First-principles data

Compound & Space group & System & Method & Remark & Result & expt. \\
\hline
ZrS3 (zirconium trisulfide) & P2_1/m & - & DD-RSH-CAM & - & calculated band gap 2.17 eV & optical gap = 2.2 eV (ZrSe3 type, optical absorption) \\
C5FeSe5 & C2/c & - & SCAN+rVV10 & - & calculated smallest direct gap 1.896 eV & - \\
IrAg6 & I4/mmm & - & PET-OMat-S (machine-learned potential) & - & energy of formation 0.17 eV per atom & - \\
PbCd3S4 & Pm & +2.25% biaxial strain in the (001) plane & HSE06 & - & calculated smallest direct gap 2.540 eV; hole mass (harmonic mean over directions) 0.794 m_e; energy relative to the unstrained cell 4.896 meV/atom; mean in-plane stress, positive in tension 1.354 GPa & - \\
Ba4P2S & Fd-3m & - & PBE0 & - & calculated band gap 2.46 eV & - \\
Na2Nb2Se3O & P3m1 & - & PBEsol & - & volume 17.5 Å³ per atom & - \\
P8SeS5 & C2/m & - & MACE-MPA-0 (machine-learned potential) & doubtful: it includes the strain energy of another functional's geometry & energy of formation 0.13 eV per atom & - \\
Pb3STeSe & C2/m & +2.4% biaxial strain in the (100) plane, other dimensions held & MACE-MPA-0 (machine-learned potential) & - & energy relative to the unstrained cell 8.346 meV/atom; mean in-plane stress, positive in tension 1.606 GPa & - \\